Computed values

Q: What does HISS give for a Si dangling bond (backed by one Ge, one O and one Si) near the interface of HfO2/SiO2 on Si0.75Ge0.25(001) strained to Si (0.6 Å into the Si0.75Ge0.25 from interface 1, the upper (001) face of Si0.75Ge0.25 against SiO2, total charge 0, reaction: Si• + H2O → Si-OH + H) (remark: one path at one site in one model; the released atom ends up bonded, not free; an end point may not be fully relaxed; the path dips below its start; the path dips below its end; the products have a lower arrangement; not checked against measurements)?
A: The reaction energy is -0.13 eV.